Calculated properties

* InNbO4 (space group C2/m): r2SCAN meta-GGA formation energy -2.51 eV per atom
* orthorhombic MoWO6 (space group Cmm2, no. 35): r2SCAN meta-GGA formation energy -2.18 eV per atom
* tetragonal BaAl2AgSi (space group I4mm, no. 107): WC formation energy -0.39 eV per atom
* rhombohedral Ba2ZnAl (space group R3m, no. 160): r2SCAN meta-GGA formation energy -0.20 eV per atom
* monoclinic CaAu2F8 (space group C2/m, no. 12): r2SCAN+rVV10 formation energy -2.04 eV per atom
* tetragonal HfTiZrNi4Sb4 (space group I-4, no. 82): r2SCAN meta-GGA formation energy -0.67 eV per atom
* rhombohedral MgCd3S2Se2 (space group R3m, no. 160): MACE-MPA-0 (machine-learned potential) formation energy -0.80 eV per atom
* monoclinic Au4SnSb (space group C2/m, no. 12): DFT-LDA (remark: doubtful: it includes the strain energy of another functional's geometry) formation energy -0.01 eV per atom
* trigonal SnSi5C4Ge2 (space group P3m1, no. 156): HSE06 hybrid DFT formation energy 0.35 eV per atom
* rhombohedral InGa7Sb8 (space group R3m, no. 160): r2SCAN meta-GGA formation energy -0.22 eV per atom
* tetragonal Ba5Sb2OTe (space group P4/mmm, no. 123): r2SCAN meta-GGA formation energy -1.83 eV per atom
* Sc3InO (space group Pm-3m): r2SCAN meta-GGA formation energy -1.64 eV per atom
* tetragonal In5P2Sb3 (space group I-4m2, no. 119): r2SCAN meta-GGA formation energy -0.25 eV per atom
* tetragonal Rh5Ni (space group P4/mmm, no. 123): RPA@r2SCAN (remark: doubtful: it includes the strain energy of another functional's geometry) formation energy 0.01 eV per atom
* monoclinic MgCd3Te3Se (space group Pm, no. 6): optB88-vdW (remark: doubtful: it includes the strain energy of another functional's geometry) formation energy -0.58 eV per atom
* rhombohedral NaCuF2 (space group R-3m, no. 166): DFT-LDA (remark: doubtful: it includes the strain energy of another functional's geometry) formation energy -1.96 eV per atom
* tetragonal HfNbSi2As2 (space group P4mm, no. 99): DFT (PBEsol) formation energy -0.73 eV per atom
* trigonal IrPtCu2Al4 (space group P3m1, no. 156): HSE06 hybrid DFT formation energy -0.71 eV per atom
* ScAl4N5 (space group I4/m): DFT (PBEsol) formation energy -1.43 eV per atom
* trigonal Zr2S (space group P-3m1, no. 164): DFT-LDA formation energy -1.27 eV per atom
* monoclinic RbLiZnS2 (space group C2/c, no. 15): MS0 (remark: doubtful: it includes the strain energy of another functional's geometry) formation energy -1.20 eV per atom
* hexagonal MoVN2 (space group P-6, no. 174): DFT (PBEsol) formation energy -0.97 eV per atom
* tetragonal Mg2In (space group I4/mmm, no. 139): PET-MAD-S 1.6 (machine-learned potential) formation energy -0.10 eV per atom
* cubic CdYAuGa (space group F-43m, no. 216): DFT (PBEsol) formation energy -0.56 eV per atom